Calculated properties

Ni2In (P-3m1) was studied in PET-OMat-S (machine-learned potential), where its lowest optical-branch frequency at the BZ center (negative for an imaginary mode) equals 80.14 1/cm. Hf2SnSSe5 (P3m1, #156) (+2% biaxial strain in the (0001) plane, other dimensions held) was studied in rev-vdW-DF2, where its computed band gap Eg equals 0.47 eV.